Simulation summary

When trigonal HfSTe (space group P3m1, trigonal) is calculated with DFT (LDA), the electronic density of states near the Fermi level (within about 0.4 eV) is 0.227 states/eV per atom.

We ran MS2 on rhombohedral Ca2N (space group R-3m, rhombohedral) and found that its electronic density of states near the Fermi level (within about 0.4 eV) is 0.297 states/eV per atom.

When P_S (next to 2 Nb and 1 W) in monoclinic WNbS2Se2 (space group Cm, monoclinic) (1 in 12) is calculated with GFN1-xTB (tight binding), the electronic density of states near the Fermi level (within about 0.4 eV) is 0.673 states/eV per atom.

We ran DFT (LDA) on orthorhombic MoTiSe4 (space group Pmma, orthorhombic) and found that its electronic density of states near the Fermi level (within about 0.4 eV) is 0.622 states/eV per atom.

When As substituting for S (site 3 of 3) in HfZrS3Te (space group P3m1) (8.33% As) is calculated with rev-vdW-DF2, the electronic density of states near the Fermi level (within about 0.4 eV) is 0.240 states/eV per atom.

We ran DFT-PBEsol on InPdAu3Sn3 (space group Pm) and found that its electronic density of states near the Fermi level (within about 0.4 eV) is 0.379 states/eV per atom.

We ran DFT-PBEsol on C_N (site 2 of 6) in monoclinic ZrHfN2 (space group Pm, monoclinic) (8.33% C) and found that its electronic density of states near the Fermi level (within about 0.4 eV) is 0.295 states/eV per atom.

We ran DFT-PBEsol on In_Zn in tetragonal Zn2PdTi (space group P4/mmm, tetragonal) (12.5% In) and found that its electronic density of states near the Fermi level (within about 0.4 eV) is 0.727 states/eV per atom.